First-principles data

crystal	space group	functional	ρ × λ (worst axis) [×10⁻¹⁶ Ω m²]
La4AuAl	P21/m	r2SCAN	25.6
Ag4Au5Ga	P-1	r2SCAN	12.8